Computed values

At the DFT-r2SCAN level, Pb₃CdS₂Se₂ (#160) (uniaxially strained by -1.5% along [112̄0]) shows an energy relative to the unstrained structure of 1.026 meV atom⁻¹ and a uniaxial stress (+ tensile, − compressive) of -0.842 GPa. According to HISS, BiSb₃S₄Te₂ (#8) (uniaxially strained by -1% along [010]) has a computed lowest direct bandgap of 1.056 eV.